Simulation summary

DFT-PBEsol gives FeCSi [C2/m, No. 12] (spins alternating (010) planes) a total magnetic moment per atom of 0.00 μ_B/atom.
DFT-r2SCAN gives La3V2O7 [I4/mmm, No. 139] (remark: not the ground state) a total magnetic moment per atom of 0.40 μ_B/atom.
BEEF-vdW gives Fe4PtPd [F-43m, No. 216] (+1% uniaxial strain along [001]) a total magnetic moment per atom of 1.71 μ_B/atom.
BEEF-vdW gives NdZnAl [P-62m] a total magnetic moment per atom of 1.27 μ_B/atom.